Formula  Case  Theory  Closest Ir(ads)–Si(surf) contact [Å]  Closest C(ads)–Si(surf) contact [Å]  Closest O(ads)–Si(surf) contact [Å]  Maximum Ir–C bond distance in the adsorbate [Å]  d_max(C-C) within the adsorbate [Å]  Ir–O bond length in the adsorbate [Å]
Ir(C2H4)2(acac) adsorbed on Ir(111) precovered with 7.4 Si per nm²  1.61 nm² cell, acac: acetylacetonate  rev-vdW-DF2  2.32  1.97  1.66  2.27  1.52  2.06